Calculated properties

With vdW-DF-cx, we obtain for monoclinic ordered Cd0.625Hg0.375Te (space group Pm) (Pm ordering, 46% unlike pairs) (remark: doubtful: it includes the strain energy of another functional's geometry) a relative energy taking the Pm atomic ordering with 33% unlike-species pairs as zero of 0.635 meV/atom.